Simulation summary

Formula & Symmetry & System & Theory & Remark & Result \\
\hline
In-Zn-O in the amorphous phase (In:Zn at. ratio 1:1) & - & Zn atom (bonded to 4 O; 3.95 Å from the defect) at interstitial H (charge -1; as a hydroxyl; nearest metals In at 2.2 Å, Zn at 2.3 Å, Zn at 2.3 Å, Zn at 2.5 Å and Zn at 2.8 Å) & LAK on r2SCAN geometries & such values missed their lab check; a learned potential made the glass; it may ionize in a larger cell; metals trap two of the electrons, and in HSE06 such forms are almost never as stable as charge +1 & ⁶⁷Zn quadrupolar coupling constant C_Q 33.1 MHz \\
bare GaAs(110) & - & N atom (bonded to 2 C and Sn, and to Ga of the surface) of intact adsorbed Sn(NMe2)4, coverage 0.74 per nm² & HSE06 ΔSCF on r2SCAN+rVV10 geometries & its lab check passed, but had no case like this; partly dissociated, with a bond stretched by over 18% & N 1s BE (vs. E_vac of the adsorbate-free surface, one-point calibration to experiment) 403.78 eV \\
Ru substituting for Al at the coincidence interface of NiAl(110) with bcc Ta(110) & - & 1 solute per 0.70 nm², 2:3 surface unit cell match, twist angle 0°, Ta strain 0.1% and 0.1% & DFT-PBEsol & not checked against measurements; an idealized interface, with no sites tried inside the Ta & segregation energy at the most stable site, relative to a substitutional site in bulk NiAl (negative = favorable segregation) -1.08 eV \\
reaction TaHCp2* → TaH(Cp)* + (Cp)* on N-terminated ε-TaN(10-11) & - & - & rev-vdW-DF2 & this method puts whole depositions too far uphill; an adsorbate's ring lies on the surface, and has nearly left its metal & ΔE_rxn (species adsorbed separately) -0.65 eV \\
TiB2(10-11) surface & No. 191 & AlB2-type structure, 16.3 Å slab, relaxed in the 1×1 cell, cut between atomic planes 1.36 Å apart, with B outermost on both sides, for the Ti atom 0.29 Å below the outermost atom & DFT (r2SCAN) & - & vertical shift from the bulk lattice site (positive towards the vacuum) -0.03 angstrom; in-plane shift Δr∥ from the bulk lattice site 0.03 angstrom; Bader charge 1.54 e; shortest titanium-boron distance 2.276 angstrom \\
fluorinated monoclinic HfO2(-111) surface at a F coverage of 18.3 nm⁻² & - & reaction Hf(NH3)* + NH3(g) → Hf(NH3)2* at a top Hf atom (originally bonded to 6 F; already out on the surface, 6.3 Å from its lattice site), rebuilt surface geometry, in-plane cell area 1.31 nm² & HSE06-D3(BJ)//r2SCAN+rVV10 & not checked against measurements; the surface has many rebuilt forms, and lower ones may exist; the surface is metastable, as it has a lower form & ΔE of ligand uptake -1.53 eV \\
wurtzite AlN & - & Pt replacing Al, charge +1, spin 1, about C3v symmetry, nucleus: N with 3 Al at 1.88 to 1.91 Å and 1 Pt at 2.05 Å, 2.05 Å from the atom with the most spin, mean of 3 alike & DD-PBE0 on HSE06 geometries & - & ¹⁴N Fermi contact hyperfine constant 8.19 MHz; nitrogen-14 anisotropic hyperfine parameter (A∥ − a)/2 4.77 MHz; ¹⁴N NQCC 3.17 MHz; N↑ − N↓ in the atom's Voronoi cell 0.284 electrons \\
surface reaction Si2H6(ads) → 2 SiH3(ads) on Si-terminated Mo3Si(110) with 3.7 N(CH3)2 per nm² coadsorbed & - & supercell area of 1.35 nm² & rev-vdW-DF2 & not checked against measurements; the layer rearranges into a higher form than its reference, and a lower one may exist; an adsorbate has partly split; an adsorbed state may be short-lived; the search may have missed a lower arrangement of the layer & ΔE_rxn (species adsorbed separately) 0.12 eV \\
diamond cubic Si & Fd-3m & Al on Si's site next to Al on Si's site, net spin 1 μB at charge -1 and 0 μB at charge -2 & DFT (r2SCAN) & the pair isn't bound at some charges; one charge would lose its carrier to a band; such barriers missed their lab check, and real ones can be far lower & ΔEb for electron capture, q = -1 (classical, from potential energy curves along the configuration coordinate) 0.07 eV; Marcus electron-capture barrier, q = -1 0.07 eV; ΔEb for h⁺ capture (Marcus), initial charge state -2 0.67 eV \\
Q³ α-cristobalite SiO2(101) surface (4.9 SiOH nm⁻²) & - & band of the bend of OH bonded to Si (the 2nd highest in wavenumber of 4 such; one mode per cell) at the reacting site after the step O-Ru(C5H5)* + HCOOH → O-Ru(O2CH)* + CpH (earlier: RuCp2 binds at O-H and loses Cp as CpH), 1.6 nm² surface cell & r2SCAN+rVV10 & such values missed their lab check in r2SCAN+rVV10; the product may have lower forms & ν̃_harm 1002 1/cm \\
hydroxylated α-Al2O3(0001) with a bridging OH density of 15.3 nm⁻² & - & band of the antisymmetric Hf-O stretch of O bonded to two Al and Hf (mixed with the Al-O stretch of O bonded to two Al and Hf; one mode per cell) at the reacting site after the step O-H* + O-Hf(OH)3* → (O)2Hf(OH)2* + H2O (earlier: HfCl4 binds at O-H and loses Cl as HCl, then H2O replaces the grafted group's Cl with OH, releasing HCl (three times)), 1.4 nm² surface cell & rev-vdW-DF2 & such values missed their lab check in r2SCAN+rVV10; the product may have lower forms; less sure, as it couples to atoms that were held & ν̃_harm 726 1/cm \\
aqueous oxidation of the Si-P bond of SiH2(OH)-PH2 (a cluster model of phosphorus-doped silicon) by peracetic acid with HF & - & 3 more H2O in the explicit shell, preassociated etchant at 1 mol/L, alternative to the lowest route, oxidation via several elementary steps & ωB97M-V/SMD//B3LYP-D4 & this method missed its lab check; the vibrations don't confirm a saddle & activation free energy at 25 °C (largest rise from the reactants or any earlier minimum) 90.8 kJ mol⁻¹ \\
gas-phase protolysis ScCp2Cl + HI → ScCpClI + CpH & - & - & ωB97X-D3(BJ) & - & singlet TS entropy relative to isolated reactants (T = 298 K, p = 1 bar) -163.4 J/(mol K); zero-point vibrational energy contribution to the enthalpy of activation from separated reactants along the singlet path 0.8 kJ mol⁻¹ \\
In-Zn-O in the amorphous phase (In:Zn at. ratio 1:3) & - & H atom (of a hydroxyl; nearest O at 1.033 and 1.47 Å; its O has Zn at 1.99 Å (which has 4 O), Zn at 1.99 Å (4 O), Zn at 1.99 Å (4 O)) at interstitial H (charge +1; as a hydroxyl; nearest metals Zn at 2.4 Å, Zn at 2.4 Å, Zn at 2.5 Å, Zn at 2.5 Å and In at 3.0 Å) & DFT (r2SCAN) & such values missed their lab check, which had only other elements; a learned potential made the glass; includes a lasting rearrangement of the glass & nuclear quadrupole coupling constant C_Q of ²H 0.127 MHz; quadrupolar asymmetry parameter ηQ 0.12 \\
MoSi2 & No. 139 & Nb diffusion via vacancies, Mo-site species + V_Mo pair, chemical-potential range cut off by elemental precipitation or spontaneous vacancies, stability against other compounds not imposed & optB86b-vdW on r2SCAN geometries & the same calculation in r2SCAN missed its lab check; may not be converged with the cell's size; a structure wasn't relaxed in its final electronic state; an upper bound; diffusion in real samples may be far faster & diffusion activation energy at the equilibrium vacancy concentration under Mo-rich conditions 9.56 eV; diffusion activation energy at the equilibrium vacancy concentration under Si-rich conditions 8.18 eV \\
baddeleyite (ZrO2) & - & Ag replacing Zr, spin magnetic moments of 0 and 1 μB in charge states +1 and 0, respectively & DD-r2SCAN & the same atoms are lower as another defect; the spin is unsure; one charge is never the lowest (negative U); the host also self-traps holes; such values missed their lab check & vertical valence-band-to-defect transition energy, initial charge +1 3.30 eV \\
cubic In2O3 & - & Hf replacing In adjacent to Zn replacing In, charge +1, spin 1/2, on the In site with 6 O at a mean 2.19 Å and the In site with 6 O at a mean 2.19 Å, about C1 symmetry, nucleus: In with 6 O at 2.16 to 2.24 Å, 2.24 Å from the atom with the most spin & DD-PBE0 on HSE06 geometries & a lower, rearranged state exists & CQ(¹¹⁵In) 156 MHz; N↑ − N↓ in the atom's Voronoi cell -0.004 electrons \\
near-interfacial V_O in an amorphous HfO2/Al2O3 bilayer, both layers amorphous & - & at a depth of 4.1 Å in amorphous Al2O3 from interface 1, 3-fold coordinated by Al & hybrid DFT (HSE06) & one site in one model & net spin polarization N↑ − N↓ in charge state +1 1 μB; d_min(Al–Al) across the vacancy, q = +1 2.94 angstrom; max. Hirshfeld spin per atom (Al, q = +1) 0.30 μB \\
Sn-alloyed polar Pca2₁ HfO2 with Sn on 6.25% of cation sites & - & (001) layer, +2% biaxial strain, one quasi-random Hf30Sn2O64 structure, lowest polarization-inversion path found with no constraint on the path, 32 formula units & r2SCAN+rVV10 & not checked against measurements; the path passes a structure below both polar states; its saddle is one of uniform reversal & ferroelectric switching energy barrier 10.4 meV per formula unit \\
rutile TiO2 & - & Hg replacing Ti, μ_tot(q = 0) = 0 μB, μ_tot(q = -1) = 1 μB, q = -1 in a metastable atomic configuration & DD-r2SCAN & one charge is never the lowest (negative U); depends on the cell's size; the host also self-traps holes; such values missed their lab check & emission FWHM at 0 K for hole capture in charge state -1 0.54 eV \\
clean Mo(110) surface & - & band of the antisymmetric W-F stretch of F bonded to Mo and W (2 modes per cell) at the reacting site before the step WF5* → WF4* + F* (earlier: WF6 dissociates at its bond to F), 1.1 nm² surface cell & DFT-PBEsol & such values missed their lab check in r2SCAN+rVV10 & intensity-weighted band center in the harmonic approximation 499 1/cm \\
N-for-O substitution in amorphous Ga-Zn oxide with 1 Ga to every 1 Zn & - & O site originally coordinated by two Ga at 1.85 and 1.89 Å and one Zn at 1.97 Å & DFT (r2SCAN) & a learned potential made the glass; not checked against measurements, and a related check on crystals missed; a single hole may be bound too weakly; one site in one model; includes a lasting rearrangement of the glass & effective two-electron correlation energy (U_eff) 0.29 eV \\
amorphous In-Ga-Zn oxide (In:Ga:Zn = 1:1:2) & - & O atom (bonded to 2 Ga and 1 Zn; 1.65 Å from the defect) at interstitial H (charge -1; as a hydroxyl; nearest metals Ga at 2.3 Å, Zn at 2.5 Å, Ga at 2.5 Å, Ga at 2.8 Å and Zn at 3.0 Å) & DFT (r2SCAN) & not checked against measurements; a learned potential made the glass; metals trap two of the electrons, and in HSE06 such forms are almost never as stable as charge +1; includes a lasting rearrangement of the glass; without the cell's charged background, about 0.2 eV higher per unit of positive charge; with the core hole its sign may differ & O 1s BE shift (initial state only) vs. mean O BE of the defect-free film -0.03 eV; defect-induced initial-state shift in the O 1s binding energy of the same atom 0.08 eV \\
gaseous Rh(OMe)2 & - & name: dimethoxorhodium & binary-encounter-Bethe (BEB) theory on G0W0 levels//ωB97X-D3(BJ) & not checked against measurements & peak electron-impact total ionization cross section (TICS) 16.1 Å²; electron kinetic energy at the ionisation cross-section peak (E_peak) 82 eV \\